First-principles data

| Compound | Case | Method | Remark | Gain in potential energy (at 0.8 fs) [eV] | Gain in potential energy (at 5 fs) [eV] | Gain in potential energy (at 9.2 fs) [eV] | Gain in potential energy (at 13.5 fs) [eV] | Gain in potential energy (at 18.4 fs) [eV] | Gain in potential energy (at 20.7 fs) [eV] |
|---|---|---|---|---|---|---|---|---|---|
| clean TiN(100) | one impact of a neutral 50 eV Ar atom, incidence 0° from the normal, target 0.1 Å from the outermost atom, N, straight path 0.10 Å from N at the top and 0.10 Å from Ti located 2.2 Å below the top, T_slab = 0 K, depth counted down from the host's highest atom, negative above | r²SCAN molecular dynamics | one trajectory, not a mean | -0.03 | 0.10 | 1.26 | 7.23 | 16.81 | 20.25 |